Simulation summary

compound & symmetry & functional & remark & onset of direct absorption at 1 per μm [eV] & calculated onset above band gap [eV] & onset of direct absorption at 10 per μm [eV] & direct absorption at 589 nm [per μm] & efficiency of an ideal solar cell 0.5 μm thick by direct absorption [%] \\
\hline
RbErZnS$_3$ & #63 & r2SCAN+rVV10 shifted to the HSE06 gap & 4f levels left out & 3.79 & 0.14 & 4.40 & 0.00 & 0.3 \\
Ca10AlTi8NbSi10O50 & P-1 & r2SCAN shifted to the HSE06 gap & - & 4.79 & 0.20 & 4.99 & 0.00 & 0.0 \\
TaSb$_3$O$_8$ & #1 & r2SCAN shifted to the HSE06 gap & - & 3.92 & 0.65 & 4.33 & 0.00 & 0.6 \\
Bi$_3$ZrNbO$_9$ & #4 & r2SCAN shifted to the HSE06 gap & - & 4.31 & 0.22 & 4.86 & 0.00 & 0.0 \\
C$_4$H$_{12}$F$_3$FeN$_2$O$_4$S & #2 & r2SCAN+rVV10 shifted to the HSE06 gap & - & 4.20 & 0.21 & 4.59 & 0.00 & 0.0 \\
Nd$_3$TaO$_7$ & #63 & r2SCAN shifted to the HSE06 gap & 4f levels left out & 5.33 & 0.36 & 5.69 & 0.00 & 0.0 \\
BeGeN$_2$ & #33 & r2SCAN shifted to the HSE06 gap & - & 5.08 & 0.05 & 5.74 & 0.00 & 0.0 \\
C$_{28}$H$_{32}$N$_6$ & #2 & r2SCAN+rVV10 shifted to the HSE06 gap & - & 4.52 & 0.02 & 5.51 & 0.00 & 0.0 \\
BaSr$_2$VF$_8$ & #10 & r2SCAN+U shifted to the HSE06 gap & - & 5.87 & 2.36 & 9.17 & 0.00 & 0.0 \\
MnAlPa$_2$O$_8$ & #12 & r2SCAN shifted to the HSE06 gap & - & 3.54 & 0.20 & 4.60 & 0.00 & 1.0 \\
Li2UO4 & Pnma & r2SCAN shifted to the HSE06 gap with spin–orbit coupling & - & 3.64 & 0.08 & 4.47 & 0.00 & 0.7 \\
Na$_5$CeS$_4$ & #71 & r2SCAN+rVV10 shifted to the HSE06 gap & - & 4.06 & 0.74 & 5.67 & 0.00 & 0.4 \\